Crystal & Symmetry & System & Functional & Remark & Maximum atom-resolved spin moment [μ_B] \\
\hline
Sr2NiTeO6 & I4/m & - & GGA-PBEsol & not the ground state & 1.539 \\
Br$_{2}$Cl$_{4}$HOs & C2/m & - & r²SCAN+D3(BJ) & - & 1.999 \\
Cu$_{2}$GaMnSe$_{4}$ & I$\bar{4}$2m & - & HSE06 hybrid DFT & - & 4.305 \\
Se$_{4}$V$_{3}$ & P$\bar{1}$ & uniaxial strain ε = +2.25% along [100] & HSE06 hybrid DFT & doubtful & 1.938 \\
Cu$_{4}$GeNi$_{2}$O$_{10}$Si & Cm & - & HSE06 hybrid DFT & - & 1.735 \\
Cl$_{5}$CuFr$_{2}$ & P4/mmm & - & N12-SX & - & 0.480 \\
RbFeF6 & R-3m & spins up-up-down & EV93 & - & 2.382 \\
Mg6RuS6O2 & I4/mmm & - & r2SCAN meta-GGA & doubtful: differences from other cells or methods may come from unequal k-meshes, smearings or other settings & 1.300 \\